- monoclinic KYSiS₄ in P2₁, Y-site Hf, on 1 of 4 sublattice sites: r2SCAN+D3(BJ) total spin moment ms of the cell 1 Bohr magnetons, largest local spin magnetic moment μ_spin 0.477 Bohr magnetons
- monoclinic Y₂PtGa₂ in C2/m: vdW-DF3-opt2 (remark: doubtful: it includes the strain energy of another functional's geometry) E_form -0.94 eV/atom